We ran r2SCANh on triclinic YSc$_{2}$GaN$_{4}$ (space group P1) (P1 order with 54% unlike pairs) and found that its calculated band-gap energy is 1.63 eV.